Calculated properties

| compound | case | theory | remark | d_C-H [angstrom] | d_C-N [angstrom] |
|---|---|---|---|---|---|
| α-quartz SiO2(0001) with a geminal silanol density of 9.7 nm⁻² | C atom (in C11H25HfN3; bonded to 3 H and N; 3.5 Å above the adsorbate-free surface's top heavy atom) of reacted HfCp(NMe2)3 (turned into C11H25HfN3 (with H2 from the slab, on O)), coverage 0.70 per nm² | r²SCAN+rVV10 | other products may be lower | 1.09 | 1.47 |